Calculated properties

When La2Pd2Sn (space group P4/mbm) is calculated with r²SCAN, the EFG V_zz (La) is -3.47 ×10²¹ V/m², the electric field gradient asymmetry η at the lanthanum nucleus is 0.19, the unsigned quadrupole coupling constant (QCC) of La is 17.3 MHz, the frequency of the uppermost La NQR line is 3.69 MHz, the EFG V_zz (Pd) is 14.3 ×10²¹ V/m² and the electric field gradient asymmetry η at the palladium nucleus is 0.32.